Computed values

We ran r2SCAN on Cu at the (101̄2)[12̄10] symmetric tilt grain boundary of hcp Ru (one solute atom per 0.69 nm²) (remark: this method missed its lab check) and found that its segregation energy from a substitutional site in bulk Ru (negative if bound) (most stable site) is -0.57 eV.

When surface-bound CH₃ on the mixed Hf/N-terminated (100) plane of HfN (1.03 nm² cell) is calculated with rev-vdW-DF2, the work function (9.7 per nm²) is 5.30 eV, the mean Bader charge per adsorbate (9.7 per nm²) is -0.51 e, the work function (10.7 per nm²) is 4.75 eV and the mean Bader charge per adsorbate (10.7 per nm²) is -0.52 e.

We ran LDA on Ca and Ti co-doped wurtzite AlN (4.17% and 4.17% of cation sites, respectively) (stress-free, one quasi-random Al44Ca2Ti2N48 cell, uniform polarization reversal through the layered hexagonal structure) (remark: not checked against measurements) and found that its switching barrier is 165.6 meV per formula unit, its energy of the reversed state relative to the start, with the dopants left in place is 4.9 meV per formula unit and its spontaneous polarization (half the charge switched along c) is 131.8 μC/cm².

When Ru substituting for Al in YAl₃N₄ (Cm) (an ordered alloy, on the 2a site with 4 N neighbours at a mean 1.95 Å, with the pure elements as reservoirs) is calculated with HSE06 (remark: a hybrid suits this metal reservoir poorly; not checked against measurements), the formation energy with Fermi level in mid gap is 4.89 eV, the most stable charge with Fermi level in mid gap is 1 e, the formation energy with Fermi level at valence band top (charge +3) is 1.78 eV, the formation energy with Fermi level at valence band top (charge +2) is 2.15 eV, the formation energy with Fermi level at valence band top (charge +1) is 3.02 eV and the formation energy with Fermi level at valence band top (charge 0) is 4.94 eV.

We ran PBEsol on the P21/c monoclinic phase of ZrO₂ with Gd dopants at 18.8% of cation sites and charge-neutralizing O vacancies at 4.69% of sites (stress-free, one quasi-random Zr26Gd6O61 cell) (remark: not checked against measurements) and found that its mean optical permittivity is 5.06.

We ran HSE06 on r²SCAN+rVV10 geometries on polar Pca2₁ HfO₂ containing Ba on 3.12% of cation sites together with compensating O-site vacancies on 1.56% of O sites (clamped to the polar phase's (001) plane at -3% biaxial strain, in its own lowest orientation, one quasi-random Hf31BaO63 cell) (remark: not checked against measurements) and found that its energy relative to the polar Pca21 film is -72.0 meV per formula unit.

When the (111) SESF in Al₃Sc (Pm3̄m) (with a shift of 1/3[-1-12] on each of two neighbouring planes) is calculated with r2SCAN (remark: rough), the expansion normal to the fault is -0.10 Å.

When the reaction H2O* + Cl* → HCl* + OH* on Mo/Si-terminated tetragonal MoSi2(110) is calculated with rev-vdW-DF2 (remark: this method missed its lab check), the activation barrier from the separately adsorbed reactants is 0.91 eV.

When Au substituting for Ga in ZnInGaO₄ (R3m) (ordered model, neutral, 1e20 defects/cm³) is calculated with PBEsol (partly with r²SCAN force constants) + T-matrix and Boltzmann transport (remark: the same calculation in r2SCAN missed its lab check; the real, disordered material conducts heat much less well), the lattice thermal conductivity at 300 K (perpendicular to c) is 17.2 W/(m K) and the lattice thermal conductivity at 300 K (along c) is 13.7 W/(m K).

When the gas-phase dissociative ionization e⁻ + Sn(OH)(dmap) → Sn(dmap) + OH⁺ + 2 e⁻ (dmap: 1-dimethylamino-2-propoxo) is calculated with ωB97M-V//ωB97X-D3(BJ) (remark: not checked against measurements), the thermochemical threshold energy at 0 K is 17.14 eV.

When the reaction Ti(CH3)2Cp2* → Ti(cyclo[CCHCHCHCH])(CH3)2(Cp)* + H* on Si-terminated C54-TiSi2(111) is calculated with optB88-vdW//rev-vdW-DF2 (remark: this method puts whole depositions too far uphill), the reaction energy (each species adsorbed separately) is -0.21 eV.

When a carbon–silicon divacancy in 3C-SiC (F4̄3m) (3C polytype, charge -1, spin 1/2, about Cs symmetry, nucleus: Si with 4 C at 1.83 to 1.91 Å, 1.83 Å from the atom with the most spin) is calculated with r²SCAN on HSE06 geometries (remark: the isotropic part lacks core polarization), the isotropic ²⁹Si hyperfine coupling a is 28.7 MHz and the axial ²⁹Si hyperfine coupling b (A∥ = a + 2b) is 0.56 MHz.

We ran transition-state theory on HSE06-D3(BJ)//r²SCAN+rVV10 on the reaction Mg(C5H5)2(g) + H* → MgC5H5* + C5H6(g) (exchange with a surface group; the molecule's C atom bonds to the surface group's H atom, and the rest of the molecule stays on the surface) at a surface P atom on InP(001) 2×2 surface under H coverage (one H on each dimer, 1.39 nm² cell) (remark: not checked against measurements; the products lie above the transition state) and found that its log10 of the rate constant of crossing the barrier in s⁻¹ (from the adsorbed state, 400 °C) is 7.7, its log10 of the rate constant of crossing the barrier in s⁻¹ (from the adsorbed state, 550 °C) is 8.6 and its log10 of the rate constant of crossing the barrier in s⁻¹ (from the adsorbed state, 700 °C) is 9.2.

We ran r2SCAN on As substituting for O in WO₃ (P2₁/c) (on the 4e site with 2 W neighbours at a mean 1.91 Å) and found that its distance from the As atom to its nearest neighbour, O (charge +5) is 1.84 Å and its displacement of the As atom from the lattice site (charge +5) is 2.56 Å.

We ran r²SCAN-D4//ωB97X-D3(BJ) on the gas-phase dissociative ionization e⁻ + Sn(iPr)(NMe2)2 → Sn(iPr)(NMe2)⁺ + NMe2 + 2 e⁻ (remark: not checked against measurements) and found that its thermochemical threshold energy at 0 K is 8.09 eV.

We ran r²SCAN+rVV10 on one Pt atom on defect-free freestanding single-layer 1H-MoTe₂ (at its deepest site) and found that its distance from the sheet's mid-plane is 0.00 Å, its Bader charge of Pt is -0.68 e, its Hirshfeld moment of Pt is 0.01 μB, its net spin moment is 0 μB, its shortest Pt-Mo distance is 2.57 Å and its shortest Pt-Te distance is 2.57 Å.

We ran HSE06 on r²SCAN geometries on an H atom (no metal; nearest O at 2.44 and 2.65 Å; H at 0.748 Å) at an O vacancy holding two H (charge +1; as H2; the missing O was bonded to 1 In, 1 Ga and 1 Zn; nearest metals Ga at 2.0 Å, Zn at 2.0 Å, In at 2.9 Å, Ga at 3.1 Å and Ga at 3.2 Å) in amorphous In-Ga-Zn-O (In:Ga:Zn = 1:2:1) (remark: not checked against measurements; a learned potential made the glass; this form is never the stable one in HSE06) and found that its isotropic ¹H hyperfine coupling is 39 MHz, its principal ¹H hyperfine value (smallest in size) is 36.3 MHz, its principal ¹H hyperfine value (middle in size) is 37.9 MHz and its principal ¹H hyperfine value (largest in size) is 42.8 MHz.

We ran r²SCAN+rVV10 on the reaction PH2(tBu) → PH2* + tBu* (PH2(tBu) = (tert-butyl)phosphine) on bare (100)-oriented Si₀.₅Ge₀.₅ surface reconstructed into a p(2×2) pattern of tilted dimers (1.22 nm² cell) (remark: this method missed its lab check on barriers; a lower path may exist; one random arrangement of the alloy) and found that its activation barrier (from the adsorbed state) is 2.64 eV and its transition-state energy (relative to the separated reactants) is 0.84 eV.

When the reaction in which HO₂⁻ in water oxidizes the silicon–silicon bond of the Si model cluster Si(OH)₃-SiH₂OH (3 further explicit waters, etchant at 1 mol/L, multistep oxidation) is calculated with ωB97M-V/SMD//B3LYP-D4 (remark: this method missed its lab check; the change with temperature is unreliable; rough, as its top isn't a saddle), the Gibbs energy barrier at 80 °C (largest rise from the reactants or any minimum reached first) is 26.9 kJ/mol and the log10 of the Eyring rate per bond in s⁻¹ (80 °C, 1 mol/L of etchant) is 8.9.

When the reaction MoCl5 → MoCl4* + Cl* at a full inhibitor layer of C6H6 (bound by C6H6 → C6H5* + ½ H2; 2.6 per nm²) on bare Mo(110) surface (1.54 nm² cell) is calculated with rev-vdW-DF2//r²SCAN+rVV10 (remark: not checked against measurements; other bonds change too; the inhibitors move aside, over an unknown barrier), the reaction energy (from the separated reactants to the adsorbed products) is -3.12 eV.

When an O atom (bonded to 3 Ti at 2.19 to 2.21 Å and 2 Zr at 2.32 to 2.39 Å; 3.0 Å from the defect's centre; 1.4 Å outside the electrode's outer plane that the polarization points away from) at C on O's site (1.4 Å outside the electrode's outer plane that the polarization points away from) in a stack of TiN(111)/orthorhombic Hf₀.₅Zr₀.₅O₂/TiN(111) stack with 5.6 additional O atoms per nm² is calculated with LAK ΔSCF on r²SCAN geometries (remark: atoms' shifts narrowly missed their lab check; one small model of the interface; the oxide has a head-to-head domain wall; the oxide's binding energies are probably too high), the core-level O 1s binding energy (from the Fermi level, calibrated to one measured line) is 531.28 eV.

We ran ωB97M-V/SMD//B3LYP-D4 on the fourth transition state in the aqueous cleavage of the Si-N bond of Si(NH2)3-NHSi(OH)3 (a cluster model of silicon nitride) by HF with H3O⁺ (3 further explicit waters, etchant at 1 mol/L, its parts already together, associative path; at this point: H transfer) and found that its Si-N Wiberg bond order (bond to the leaving group) is 0.69, its intrinsic atomic orbital charge on the central Si is 1.78 e and its intrinsic atomic orbital charge on the leaving N is -1.22 e.

We ran ωB97M-V/SMD//B3LYP-D4 on the aqueous reaction HF + Si(OH)3(OSiF2(OSi(OH)3)) → Si(OH)4 + Si(OH)3(OSiF3) (undissociated molecules at 1 mol/L in pure water, no explicit solvent) (remark: checked against only a few measurements; the continuum hydrates HF too weakly) and found that its Gibbs energy of reaction at 25 °C is -17.3 kJ/mol and its electronic energy of reaction is 5.7 kJ/mol.

We ran r²SCAN-D4//ωB97X-D3(BJ) on the ionizing collision of an electron with a free ReBr molecule yielding Re + Br⁺ + 2e (remark: not checked against measurements; includes a large, rough spin-orbit shift; a ground state's spin is unsure) and found that its thermochemical threshold energy at 0 K is 14.97 eV.